Within HSE06+D3, C2N4O4Te3 (space group C2/c) (+2.4% uniaxial strain along [010]) is found to have a computed lowest direct band-gap energy E_dir of 1.465 eV, a strain energy of 0.645 meV per atom and a uniaxial stress (tension positive) of 0.682 GPa.

Within r²SCANh, ordered In₀.₅Al₀.₅Sb₀.₂₅As₀.₇₅ (space group P3m1) is found to have a computed lowest direct band-gap energy E_dir of 0.982 eV.

Experimentally, unstrained InAs0.4Sb0.6 (alloy, F-43m) has an optical gap of 0.1 eV (298 K, approximate composition of gap minimum; may be raised by Moss-Burstein shift, optical absorption). Within r²SCAN+D3(BJ), In5As2Sb3 (space group R3m) (on the lattice of Ga5As2Sb3) (remark: doubtful: the gap is so narrow that the bands may be crossed or inverted) is found to have a computed lowest direct band-gap energy E_dir of 0.077 eV.

Within r2SCAN meta-GGA, RbBe₄As₃ (space group P4/mmm) is found to have a computed lowest direct band-gap energy E_dir of 1.201 eV.